Compound; System; Theory; Remark; Stable charge across the gap of amorphous InGaZn4O7 [e]
near-interfacial H_i defect in an a-Al2O3/a-InGaZn4O7 stack; 1.7 Å into the amorphous InGaZn4O7 from interface 2, bonded to 1 O at charge +1, bonded to 2 Zn at charge -1; DFT-r2SCAN; "one site in one model; shallow levels aren't counted; its depth differs with its charge"; 1